H3Si–SH bond insertion by Al(NH2) by MP2 (PySCF, basis: jun-cc-pV(Q+d)Z) -> complex binding energy 12.08 kJ mol⁻¹
Sn for Ge in plane 2 (site 4, with 1 Ti, 3 Ge and 1 Si as neighbours) at a contact of amorphous Ti0.33(Si,Ge)0.67 on Si0.5Ge0.5, sample 4 by r²SCAN (our DFT code, on VASP's structure, k points: 4) -> E_seg relative to the bulk 0.01 eV, electron SBH shift -0.01 eV
a Σ3(112) grain boundary in W with F in hole 1 and Si in hole 3 and S for its tight atom, in a 3-fold cell by PET-MAD (a learned potential) -> ΔE_seg per defect -0.49 eV, excess volume per unit area 1.04 Å
germanium diffusion via O-Si⁴⁺-O around site 9 (Si-O-Si bond angles of 118° and 126°) in amorphous SiO2 in the presence of an O vacancy by r²SCAN (CP2K, relaxed, arrangements: 3) -> formation energy referenced to the atom in crystalline Si 6.33 eV
(10-15) Ru GB with C solute in interstitial void 1 by r²SCAN (CP2K, on a learned potential's structure, mesh ang: 28, transmission mesh ang: 130) -> resistance-area product 0.61 fΩ m²
oxygen on Nb(110), after 100 L of O2 at 350 K by BEEF-vdW (VASP) -> differential adsorption energy ΔE_diff of the last O adatoms -3.38 eV, integral adsorption energy per O atom -4.11 eV
In_Si at the a-Ti0.33Si0.67/Si contact (plane 3, site 2, 4 Si neighbours, sample 4) by HSE06+SOC -> E_seg relative to the bulk -0.35 eV, electron SBH shift 0.463 eV
oxygen on Pt(111) at +2.4% strain by the mean of r²SCAN and BEEF-vdW -> adsorption energy E_ads of O at 1/4 monolayer -1.30 eV, differential Ead of O (θ from 1/4 to 1/2 ML) -0.85 eV, differential O chemisorption energy (1/2 → 1 ML) 0.19 eV, work-function change Δφ at 1/4 monolayer 0.17 eV, energy cost of switching the first and second atomic layers with O on the surface 0.00 eV per atom
Rh Σ13(134) GB with interstitial S at site 3 by r²SCAN (VASP, on a learned potential's structure, cutoff ev: 450, mesh ang: 32, semicore: True) -> ΔE_seg per defect -2.62 eV
O–Si(IV)–O migration pathway of silicon at the interface between (110) silicon and SiO2 at a strain of +3.2% (model C, around site 8, 133° and 130° Si–O–Si angles) by r²SCAN (CP2K, relaxed, cutoff ry: 1600, force limit: 0.03) -> formation energy referenced to the atom in crystalline Si 4.23 eV
Se_Si in the film at the a-Ti0.50Si0.50/Si interface (wide sample 9, site 1, coordination: 2 Ti, 2 Si) by HSE06 (our DFT code, unrelaxed) -> E_seg relative to the bulk -2.08 eV, electron SBH shift -0.107 eV
Mo Σ3(111) with substitutional C at the compressed GB site by r²SCAN -> excess volume per unit area 0.486 Å, resistance-area product 1.179 fΩ m²
substitutional C on Ge site 3 (5 Ti, 1 Ge and 1 Si neighbors) in the amorphous Ti0.50(Si,Ge)0.50 contact film on Si0.5Ge0.5 (sample 13) by r²SCAN -> ΔV (doped − undoped) -22.8 Å^3, residual energy after dopant removal 0.00051 eV, absolute residual volume change after dopant removal 0.0077 Å^3
oxygen adsorbed on -2.5%-strained Ru(0001) with a subsurface Os layer by PET-MAD (a learned potential) -> adsorption energy E_ads of O at 1/4 monolayer -3.23 eV, differential Ead of O (θ from 1/4 to 1/2 ML) -3.36 eV, differential O chemisorption energy (1/2 → 1 ML) -2.11 eV, surface-normal vibrational wavenumber of O at 1/4 ML 527 cm⁻¹
O/V(110) system at an applied strain of +2% by the mean of r²SCAN and BEEF-vdW -> adsorption energy E_ads of O at 1/4 monolayer -5.22 eV, differential Ead of O (θ from 1/4 to 1/2 ML) -4.64 eV, differential O chemisorption energy (1/2 → 1 ML) -3.78 eV, work-function change Δφ at 1/4 monolayer -0.14 eV, surface-normal vibrational wavenumber of O at 1/4 ML 498 cm⁻¹, energy cost of switching the first and second atomic layers with O on the surface 0.00 eV per atom
Σ11(113) grain boundary in Co with substitutional P at the loose site by LDA (VASP, mesh ang: 32) -> ΔE_seg per defect 0.0200 eV
oxygen on Co(0001) at -4.5% strain by RPA (GPAW) -> adsorption energy E_ads of O at 1/4 monolayer -2.73 eV, differential Ead of O (θ from 1/4 to 1/2 ML) -0.69 eV
O2 on the Zr(0001) surface with 1/2 monolayer of preadsorbed oxygen by BEEF-vdW (VASP, free layers: 2, k points: 12, layers: 4) -> Ea for O2 dissociation 0.00 eV, dissociative ΔE_ads of O2 -10.52 eV, work function of the surface without the incoming O2 4.37 eV
O/Re(0001) system at an applied strain of +5% by r²SCAN (VASP) -> adsorption energy E_ads of O at 1/4 monolayer -4.06 eV, differential Ead of O (θ from 1/4 to 1/2 ML) -3.94 eV, differential O chemisorption energy (1/2 → 1 ML) -3.45 eV
O2 on the Ta(110) surface with 3/4 monolayer of preadsorbed oxygen by the mean of r²SCAN and BEEF-vdW -> Ea for O2 dissociation 0.00 eV, dissociative ΔE_ads of O2 -7.65 eV, work function of the surface without the incoming O2 5.41 eV
oxygen on +7.5%-strained Ni_ML/Cu(111) by PET-MAD (a learned potential, free layers: 5, layers: 8) -> adsorption energy E_ads of O at 1/4 monolayer -4.26 eV, differential Ead of O (θ from 1/4 to 1/2 ML) -3.56 eV, differential O chemisorption energy (1/2 → 1 ML) -2.08 eV, surface-normal vibrational wavenumber of O at 1/4 ML 410 cm⁻¹
oxygen on Ir(111) by r²SCAN (VASP, four layers) (remark: may be unconverged) -> work-function change Δφ at 1/4 monolayer 0.21 eV
vacancy-containing (11-22) grain boundary in ruthenium (expanded site and compressed site both vacant) by r²SCAN (our DFT code, on a learned potential's structure, mesh ang: 32) -> ΔE_seg per defect -1.77 eV, grain boundary energy (GBE) 2.282 J/m^2
Si⁰–Si²⁺–O migration pathway for boron at the interface of (001)-oriented silicon with SiO2 (model B, entry 12: Si–Si = 2.34 Å, Si–O–Si = 138°) by HSE06 (CP2K, on relaxed structures) -> formation energy referenced to the atom in crystalline Si 2.40 eV